At the r2SCAN molecular dynamics level, the recoil ejection of HfF4 from the surface of reconstructed F-terminated amorphous HfO₂ (HfF₄ kicked as a unit along the outward surface normal, shared ligands included, bound by 2 Hf-O and 3 F-Hf bonds, Hf 1.90 Å below the topmost atom, 1.19 nm² supercell, T = 0 K) (remark: not checked against measurements; may be off, as the trajectory didn't conserve energy well; a learned potential made the glass) shows an est. post-escape outward K.E. of HfF₄ (recoil energy 11.81 eV) of 0.07 eV.